Computed values

Hf3CeSi4 in No. 6, uniaxial strain ε = +1% along [100]
functional: r²SCAN
longest Ce–X distance (X = first-shell neighbor): 3.069 Å
avg. transverse strain εT: -0.249 %

CeSi in No. 62, uniaxial strain ε = -3% along [010]
functional: PBE
longest Ce–X distance (X = first-shell neighbor): 3.238 Å
avg. transverse strain εT: 0.778 %